Computed values

kieserite-type ZnSeO4·H2O, (010) surface plane, terminated by half a layer of Zn over 2 O / r2SCAN / isotropic surface stress f (tensile positive): -1.0 N/m
4M-YSeF, antisite fluorine on the selenium sublattice, site 2e at 0.16 0.25 0.99, in the growth that favours it most / r²SCAN with HSE06 band edges / energy of formation for net charge +1 with the electron chemical potential at the VBM: -1.04 eV / energy of formation for net charge 0 with the electron chemical potential at the VBM: 1.94 eV